Computed values

Within PBEsol (on a learned potential's structures, which DFT didn't relax again where its forces were small, with any size correction from that potential's own relaxations), BeScAlO4 (space group Pnma) (ion: Cu, by: interstitial, directions: 1) is found to have a lowest energy barrier for long-range migration of interstitial Cu of 0.99 eV.

Within r2SCAN+rVV10, a (001)-oriented surface of Tl2CuVTe4 (space group Fddd, no. 70) is found to have a surface energy per unit area of 0.2 J/m².

Rb4Y2ZnHfO8 (space group Cmce, no. 64) was studied in r2SCAN+rVV10, where its crystal density equals 5.88 g/cc, its energy relative to the most stable decomposition products equals 62 meV atom⁻¹ and its atomisation energy per atom equals 5.38 eV per atom.

Within DFT (r2SCAN), LaNiIr (space group Imma, no. 74) is found to have a ΔHf of -0.6 eV per atom.

hollandite-type KMn4O8 was studied in DFT-PBEsol, where its average volume per atom equals 10 Å^3/atom.

Within hybrid DFT (HSE06), ScInAl2O6 (space group P21/m) is found to have a computed E_gap of 5.0 eV.

Within DFT (r2SCAN), Zr20Sb12N3Te (space group C2/m, no. 12) (non-spin-polarized) is found to have a ΔHf of -1.0 eV per atom.

Zr2GeTe2 (space group P-3c1, no. 165) was studied in r2SCAN+D4, where its computed E_gap equals 0.0 eV.